Computed values

[PBEsol+D3(BJ)] InAl3P3As (Cm), (010) surface, 9.9 Å film: electron affinity (EA) = 4.52 eV